DFT results

Q: What does TM give for GaAlB2N4 (Cm) (-1.6% biaxial strain in the (100) plane) (remark: doubtful: the cell isn't fully relaxed)?
A: The computed E_gap is 3.7 eV.

Task: estimate the HSE06 result for Ga2 In1 P3 (I-4m2) (+3% biaxial strain in the (001) plane, other dimensions held).
Answer: computed E_gap 1.6 eV

Q: What does PBEsol give for N4 Si1 Sn1 Zn2 (Pm)?
A: The computed E_gap is 0.0 eV.

Task: estimate the WC result for Ba4 Bi1 I1 Te2 (I4/mmm).
Answer: computed E_gap 0.5 eV

Q: What does LDA give for Cs1 F3 Li2 (I4/mmm)?
A: The computed E_gap is 7.2 eV.

Q: What does LDA give for Ga1 In4 P3 Sb2 (R3m) (+1.6% biaxial strain in the (11-20) plane, other dimensions held)?
A: The computed E_gap is 0.0 eV.

Task: estimate the HSE06 result for Al2 Re3 Si4 (C2).
Answer: computed E_gap 0.0 eV

Experimentally, In2S3 (I41/amd) has a band gap of 2.1 eV.
Q: What does HSE06 give for In2S3 (Pbcn)?
A: The computed E_gap is 1.4 eV.

Task: estimate the rVV10 result for Al2 Ca2 In1 (Immm).
Answer: computed E_gap 0.0 eV

Q: What does HSE06 give for Ti2Ru3AgAl2 (I-4m2)?
A: The computed E_gap is 0.0 eV.

Q: What does HSE06 give for AlGa3N2Sb2 (P3m1)?
A: The computed E_gap is 0.0 eV.

Task: estimate the HSE12s result for ScIr2Ga4 (R-3m).
Answer: computed E_gap 0.0 eV

Q: What does PBEsol+DMFT give for Bi1 C1 La1 Ni2 (Cmcm)?
A: The computed E_gap is 0.0 eV.

Task: estimate the r2SCAN+rVV10 result for N1 Nb1 V1 (P31m).
Answer: computed E_gap 0.0 eV

Q: What does B1WC give for Bi1 Hg1 O1 Se1 (C2) (on the lattice of HgBiOS)?
A: The computed E_gap is 1.6 eV.

Q: What does HISS give for Fe1 Ni10 Pt1 (C2/m)?
A: The computed E_gap is 0.0 eV.

Task: estimate the mBEEF result for C1 Ge2 Pb1 Si2 (P3m1) (+3% biaxial strain in the (11-20) plane).
Answer: computed E_gap 0.0 eV

Q: What does HISS give for Cl2 F1 Sr1 Tl1 (P21/m)?
A: The computed E_gap is 5.6 eV.

Q: What does r2SCAN+SOC give for Br4 In1 Rb1 Tl2 (P2/m)?
A: The computed E_gap is 2.1 eV.

Task: estimate the optB86b-vdW result for scheelite strontium tungstate (I41/a) (+1.5% uniaxial strain along [110]).
Answer: computed E_gap 4.5 eV

Task: estimate the LDA result for Ba1 Ca4 O5 (C2/m).
Answer: computed E_gap 2.9 eV

Measurements on Al2Se3 (wurtzite, P63mc) find a band gap of 3.1 eV (298 K).
Q: What does HSE06 give for aluminum selenide (Imm2)?
A: The computed E_gap is 2.5 eV.

Task: estimate the HISS result for Ta3VPt4 (I4/mmm).
Answer: computed E_gap 0.0 eV

Q: What does HSEsol give for SrSnTe2 (R-3m)?
A: The computed E_gap is 1.6 eV.